1. rutile germanium(IV) oxide (P4_2/mnm), neutral vacancy on the Ge sublattice (V(Ge)), -2% biaxial strain in the (001) plane, 24-atom supercell: PBEsol (remark: doubtful: the moment doesn't fit the electron count, so bands are partly filled on this k-mesh) net spin magnetic moment per cell 3.66 μB, highest spin moment of any atom 0.532 μB
2. WMoN2 (P3m1), neutral vacancy on the N sublattice (V(N)) (site 4 of 4), cell size N_atoms = 32: LDA DOS within ~0.4 eV of E_F 0.421 states/eV per atom
3. Mo2SSeTe2 (P3m1), neutral antisite Mo on the Te sublattice (Mo(Te)) (site 1 of 2), cell size N_atoms = 24: rev-vdW-DF2 net spin magnetic moment per cell 2 μB, highest spin moment of any atom 1.365 μB
4. cubic boron monoarsenide (F-43m), neutral antisite B on the As sublattice (B(As)), supercell of 32 atoms, under arsenic-rich conditions: PET-OMat-S (machine-learned potential) defect formation enthalpy ΔH_f 2.09 eV
5. Ti2Pd3 (Cmcm), (001)-oriented surface, 9.3 Å thick layer: PBE E_surf 1.50 J/m^2
6. Ga4Se3S (P3m1), neutral vacancy on the Se sublattice (V(Se)) (site 1 of 3), cell size N_atoms = 32: LDA (remark: doubtful) computed largest eigenvalue gap in the neighborhood of the Fermi level 0.299 eV
7. Si3CO8 (C2): MACE-MPA-0 (machine-learned potential) Hill-averaged shear modulus G_H 48.31 GPa, aggregate Young's modulus Y (VRH) 97.48 GPa, ω_max(Γ) of the simulation cell 1160 cm^-1, energy relative to the composition-weighted average of SiO2 and CO2 in their P41212 forms 56.55 meV/atom, ν_VRH 0.009, aggregate compressional wave velocity V_P 6.225 km s⁻¹
8. tantalum(III) nitride (P6_3/mmc), (10-10)-oriented surface, 10.2 Å thick layer: PBE DOS within ~0.2 eV of E_F 0.404 states/eV per atom
9. HfMoN2 (P-6m2), (11-20) surface, 9.0 Å film: PBEsol mean nearest-neighbour distance 2.040 angstrom, z_max − z_min of the slab's atomic positions 7.670 angstrom, minimum nearest-neighbour distance 1.996 angstrom
10. purple gold (AuAl2): PBEsol DOS within ~0.2 eV of E_F 0.305 states/eV per atom, avg. Fermi velocity v_F 10.90 10⁵ m/s
11. K2BiPb3 (R-3m): r2SCAN (remark: doubtful: the k-mesh, or the interpolation on it, may be too coarse) DOS within ~0.4 eV of E_F 0.392 states/eV per atom, energy relative to the composition-weighted average of KBi2 and KPb2 in their Fd-3m forms -11.03 meV/atom
12. Cu2SeSO8 (Amm2): PBE+U magnetic moment 0.17 μ_B/atom